Compound  System  Theory  Remark  Transition level above valence band of Si (0/-1) [eV]
regular Si-Si bond with added N near the interface of nitrided SiO2 on Si(001)  1.2 Å from interface 1 on the Si side  HISS  one site in one model; the same calculation in HSE06 missed its lab check  0.40